DFT results

[r²SCAN+rVV10] a free-standing (010) film of 6 cation layers cut from monoclinic (P21/c) ZrO2, at -3% biaxial strain, bare (remark: not checked against measurements): average bond length d_avg of surface O coordinated to 2 metal atoms = 1.97 Å, mean Bader charge q_B of μ_2-O at the surface = -1.23 e, average bond length d_avg of surface O coordinated to 4 metal atoms = 2.21 Å, mean Bader charge q_B of μ_4-O at the surface = -1.37 e
[r²SCAN+rVV10] M-phase (P21/c) Hf0.5Zr0.5O2 (-111) film with 5 layers of metal ions and vacuum on both sides, Hf and Zr occupying alternate planes, O adatoms in a peroxide configuration, 1 per side per 44 Å² surface cell (remark: not checked against measurements): avg. O bond length (O CN = 2, higher-E_vac side) = 1.98 Å, mean QTAIM charge of O coordinated by 2 cations at the surface with the higher vacuum level = -1.20 e, avg. O bond length (O CN = 3, higher-E_vac side) = 2.10 Å, mean QTAIM charge of O coordinated by 3 cations at the surface with the higher vacuum level = -1.31 e, avg. O bond length (O CN = 4, higher-E_vac side) = 2.21 Å, mean QTAIM charge of O coordinated by 4 cations at the surface with the higher vacuum level = -1.36 e
[r²SCAN+rVV10] free-standing HfO2(111) (rhombohedral R3 parent phase, thickness of 4 cation layers), indices referred to a 5.1 × 5.1 × 5.1 Å cell, clean surfaces, faces labeled by the as-cut polarization (remark: not checked against measurements; the film left that phase as it relaxed, and what it became depends on the search): average bond length d_avg of O coordinated to 2 metal atoms at the surface with positive polarization charge = 2.01 Å, average q_Bader of O bound to 2 cations (P+ face) = -1.29 e, average bond length d_avg of O coordinated to 3 metal atoms at the surface with positive polarization charge = 2.15 Å, average q_Bader of O bound to 3 cations (P+ face) = -1.34 e, average bond length d_avg of O coordinated to 4 metal atoms at the surface with positive polarization charge = 2.16 Å, average q_Bader of O bound to 4 cations (P+ face) = -1.34 e